r2SCAN gives ZnP2 in P41212 an effective electron mass m_n* in the direction of lowest mass of 0.90 mₑ, an effective electron mass m_n* in the direction of largest mass of 0.98 mₑ, an electron effective mass for density of states calculations of 1.61 mₑ, a CB to CB+1 separation ΔE at the CBM k-point of 0.16 eV, a minimum energy separation to the next conduction band for states near the CBM of 0.03 eV and a splitting between the spin-up and spin-down conduction band minima of 0.00 eV.

r2SCAN predicts that cubic Ca3B2N4 in Pm-3m, no. 221 (non-spin-polarized) has a mean atomic volume of 14.1 Å³ per atom.

r2SCANh predicts that TlCa5Co2(SeO3)8 in C2 has a r²SCANh bandgap E_g of 1.95 eV.

r2SCAN+rVV10 predicts that tetragonal Na3Ba4SiO in I4/mcm, no. 140 has a computed band gap of 0.00 eV.

r2SCAN predicts that the orthorhombic V5GaC2(010) surface in Immm, no. 71 has a specific surface energy of 2.79 J m-2.

r2SCAN gives the (10-12) surface of AlZr3N2 in P63/mmc a work function of 3.26 eV.

r2SCAN predicts that rhombohedral Pt2Hf5N4 in R-3m, no. 166 has a magnetic moment per atom of 0.00 μB per atom.

a learned potential, on slabs that it relaxed and DFT didn't predicts that monoclinic Na2Si6O13 in C2/c, no. 15 has an area-weighted surface energy of the Wulff shape (MLIP-relaxed slabs, no DFT relaxation) of 0.76 J m-2, a fractional contribution of the dominant facet family to the Wulff surface area, using MLFF-relaxed rather than DFT-relaxed slabs of 73 %, a Wulff shape flatness (MLIP-relaxed slabs, no DFT relaxation) of 4.59, an elongation of the equilibrium crystal shape from slabs relaxed with a machine-learned potential rather than DFT of 1.09 and a sphericity of the equilibrium crystal shape from slabs relaxed with a machine-learning potential rather than DFT of 0.62.

PBEsol predicts that rhombohedral Zn3Re4Si5O6N10 in R3m, no. 160 has an incompressibility of 273 GPa.

RPBE gives the tetragonal CaNi2Si2(103) surface in I4/mmm, no. 139 a hydrogen adsorption energy calculated with the RPBE functional of -0.18 eV, a nitrogen adsorption energy calculated with the RPBE functional of -0.22 eV and a RPBE adsorption energy difference E_ads(H) − E_ads(N) of 0.04 eV.

r2SCAN predicts that orthorhombic Nb2InB3 in Cmmm, no. 65 has a computed band gap of 0.00 eV.

r2SCAN gives tetragonal LiLa2CuO2Te2 in P-4m2, no. 115 a volumetric mass density of 6.31 g/cm^3, an energy relative to competing phases of 0 meV atom⁻¹ and a cohesive energy of 5.25 eV/atom.

r2SCAN predicts that tetragonal Fe3CrN4 in P-4m2, no. 115 has an incompressibility of 176 GPa.

r2SCAN+rVV10 predicts that monoclinic CsAgZrTe2S in P21/m, no. 11 has a computed E_g (direct) of 0.37 eV.

HSE06 predicts that triclinic CeHf7O16 in P-1, no. 2 has a computed band gap of 3.83 eV.

r2SCAN gives orthorhombic TiGeSb in Pnma, no. 62 a magnetic moment per atom of 0.00 μB per atom.

r2SCAN gives monoclinic PtAl7F24 in C2/m, no. 12 a computed band gap of 1.38 eV.

r2SCAN predicts that monoclinic Ti4C3Bi in P21/m, no. 11 has an E_f of -0.77 eV/atom.

r2SCAN predicts that Si29Te in I-4 has a shear modulus of elasticity of 44 GPa and an E of 113 GPa.

r2SCAN gives Ta3NbMn4Co8Sb8 in C2 a magnetic moment per atom of 0.67 μB per atom.

HSE06 gives monoclinic Ag3Mg2AsO6 in C2/m, no. 12 a computed E_g (direct) of 2.18 eV and a computed E_g^SOC of 2.16 eV.

r2SCAN+rVV10 predicts that orthorhombic Cu2CdSiTe2Se2 in Fmm2, no. 42 has a volumetric mass density of 5.70 g/cm^3, an energy relative to competing phases of 31 meV atom⁻¹ and a cohesive energy of 3.40 eV/atom.

r2SCAN+U, scaled to measurement gives orthorhombic ordered Mg0.5Zn0.5F2 in Cmcm, no. 63 a photoluminescence (PL) emission energy of divalent manganese from r2SCAN with a Hubbard U correction of 2.21 eV.

r2SCAN predicts that Fe2In2O7 in Fd-3m has an incompressibility of 228 GPa.